{"formula": "MoHfN₂", "sg": "P-6m2", "case": "Nb substituting for Hf, 1 in every 9 substituted", "xc": "r2SCAN", "mean density of states in a window of roughly ±0.4 eV centred on EF [states/eV per atom]": 0.274}
{"formula": "Sn₂Ge₃", "sg": "Cm", "case": "In substituting for Sn (next to 1 Ge and 3 Sn), with 12.5% indium", "xc": "r2SCAN+D3(BJ)", "mean density of states in a window of roughly ±0.4 eV centred on EF [states/eV per atom]": 0.109}
{"formula": "titanium nitride", "sg": "Immm", "xc": "PBE", "mean density of states in a window of roughly ±0.4 eV centred on EF [states/eV per atom]": 0.411}
{"formula": "W2Mo3Si3", "sg": "C2/c", "xc": "r2SCAN", "mean density of states in a window of roughly ±0.4 eV centred on EF [states/eV per atom]": 0.553}
{"formula": "ZrTi4N5", "sg": "C2/m", "case": "Mo substituting for Ti (site 2 of 2), 1 in 12", "xc": "PBEsol", "mean density of states in a window of roughly ±0.4 eV centred on EF [states/eV per atom]": 0.400}
{"formula": "Ga₃AlAs₂Bi₂", "sg": "Pm", "case": "Si substituting for Ga (site 3 of 3), with 8.33% silicon", "xc": "PBE", "mean density of states in a window of roughly ±0.4 eV centred on EF [states/eV per atom]": 0.155}
{"formula": "CdMg", "sg": "P3m1", "case": "Li substituting for Mg (site 2 of 3), with 16.7% lithium", "xc": "PBE", "mean density of states in a window of roughly ±0.4 eV centred on EF [states/eV per atom]": 0.347}
{"formula": "(110) alpha-tungsten monoboride surface", "sg": "I4₁/amd", "case": "5.5 Å slab", "xc": "LDA", "mean density of states in a window of roughly ±0.4 eV centred on EF [states/eV per atom]": 0.449}
{"formula": "Hg₂Sr₃", "sg": "P4/mbm", "xc": "r2SCAN", "mean density of states in a window of roughly ±0.4 eV centred on EF [states/eV per atom]": 0.824}
{"formula": "Ti₃HfSi₈", "sg": "C222", "case": "Ge substituting for Si (site 1 of 3), 1 in every 16 substituted", "xc": "PBE", "mean density of states in a window of roughly ±0.4 eV centred on EF [states/eV per atom]": 0.339}
{"formula": "In4PAsSb2", "sg": "R3m", "xc": "LDA", "remark": "doubtful", "mean density of states in a window of roughly ±0.4 eV centred on EF [states/eV per atom]": 0.068}
{"formula": "Ti3Se4", "sg": "P63/m", "case": "S substituting for Se (4-fold site), 1 in 16", "xc": "BLYP", "mean density of states in a window of roughly ±0.4 eV centred on EF [states/eV per atom]": 0.605}
{"formula": "RuMoN₂", "sg": "P6₃/mmc", "case": "neutral vacancy on the N sublattice, 32-atom simulation cell", "xc": "rSCAN", "mean density of states in a window of roughly ±0.4 eV centred on EF [states/eV per atom]": 0.664}
{"formula": "PtTiS₄", "sg": "P-3m1", "case": "neutral Ti-on-S antisite (next to 3 Ti), 24-atom simulation cell", "xc": "GFN1-xTB (tight binding)", "remark": "doubtful: it relaxed to a cell whose proportions differ from the given one's by over 8%", "mean density of states in a window of roughly ±0.4 eV centred on EF [states/eV per atom]": 1.005}
{"formula": "GaScSb₂", "sg": "R-3m", "case": "Zn substituting for Ga, with 25% zinc", "xc": "WC", "mean density of states in a window of roughly ±0.4 eV centred on EF [states/eV per atom]": 0.653}
{"formula": "Ge11Si4C", "sg": "Pm", "case": "neutral Ge vacancy (site 7 of 11), 32-atom cell", "xc": "rev-vdW-DF2", "mean density of states in a window of roughly ±0.4 eV centred on EF [states/eV per atom]": 0.081}
{"formula": "Al₆NbTi", "sg": "C2/m", "case": "neutral Ti-on-Al antisite (next to 8 Al, 3 Nb and 1 Ti), 24-atom simulation cell", "xc": "r2SCAN", "mean density of states in a window of roughly ±0.4 eV centred on EF [states/eV per atom]": 0.331}
{"formula": "D019 Co₃W", "sg": "P6₃/mmc", "xc": "PBE", "remark": "doubtful: the average over energy may be far from the value at the Fermi level itself, and can even change the other way", "mean density of states in a window of roughly ±0.4 eV centred on EF [states/eV per atom]": 0.842, "spin polarization near the Fermi level [%]": -7.48}
{"formula": "SnSrP", "sg": "P4/nmm", "case": "neutral vacancy on the Sr sublattice, 24-atom simulation cell", "xc": "SCAN", "remark": "doubtful: the average over energy may be far from the value at the Fermi level itself, and can even change the other way", "mean density of states in a window of roughly ±0.4 eV centred on EF [states/eV per atom]": 0.295}
{"formula": "IrLaSi₃", "sg": "I4mm", "case": "neutral vacancy on the Ir sublattice, 25-atom simulation cell", "xc": "r2SCAN", "mean density of states in a window of roughly ±0.4 eV centred on EF [states/eV per atom]": 0.320}
{"formula": "MoZrN₂", "sg": "P3m1", "case": "neutral vacancy on the Mo sublattice, -0.5% biaxial strain in the (0001) plane of the ordered structure, 36-atom supercell", "xc": "LDA", "mean density of states in a window of roughly ±0.4 eV centred on EF [states/eV per atom]": 0.463}
{"formula": "L12 In₃Y", "xc": "WC", "remark": "doubtful", "mean density of states in a window of roughly ±0.4 eV centred on EF [states/eV per atom]": 0.389}
{"formula": "Al₂GaSr₂Ge", "sg": "Pmm2", "xc": "optB88-vdW", "mean density of states in a window of roughly ±0.4 eV centred on EF [states/eV per atom]": 0.370}
{"formula": "TaWS4", "sg": "Cm", "case": "neutral S vacancy (site 1 of 4), 36-atom cell", "xc": "PBE+D3(BJ)", "mean density of states in a window of roughly ±0.4 eV centred on EF [states/eV per atom]": 0.430}
{"formula": "TiCoGa5", "sg": "P4/mmm", "xc": "LDA", "mean density of states in a window of roughly ±0.4 eV centred on EF [states/eV per atom]": 0.456}
{"formula": "In₂Ga₃Sb₅", "sg": "R3m", "case": "Ge substituting for Sb (site 5 of 5), with 20% germanium", "xc": "r2SCAN", "mean density of states in a window of roughly ±0.4 eV centred on EF [states/eV per atom]": 0.239}
{"formula": "AgPtSr₂As₂", "sg": "P-6m2", "case": "Au substituting for Ag, 1 in every 4 substituted", "xc": "PBEsol", "remark": "doubtful", "mean density of states in a window of roughly ±0.4 eV centred on EF [states/eV per atom]": 0.326}
{"formula": "aluminum antimonide", "case": "nanosheet", "xc": "PBEsol", "mean density of states in a window of roughly ±0.4 eV centred on EF [states/eV per atom]": 0.523}
{"formula": "Ta₂HfC₃", "sg": "C2/m", "case": "P substituting for C (site 1 of 2), 1 in every 15 substituted", "xc": "AM05", "mean density of states in a window of roughly ±0.4 eV centred on EF [states/eV per atom]": 0.282}
{"formula": "Hf₂CSi", "sg": "Imm2", "case": "O substituting for C, 1 in every 8 substituted", "xc": "SCAN", "mean density of states in a window of roughly ±0.4 eV centred on EF [states/eV per atom]": 0.549}
{"formula": "Sn4SSe5Te2", "sg": "P3m1", "xc": "vdW-DF-cx", "mean density of states in a window of roughly ±0.4 eV centred on EF [states/eV per atom]": 0.292}
{"formula": "HfMoAs2", "sg": "Imm2", "xc": "PBEsol", "remark": "doubtful: the average over energy may be far from the value at the Fermi level itself, and can even change the other way", "mean density of states in a window of roughly ±0.4 eV centred on EF [states/eV per atom]": 0.276}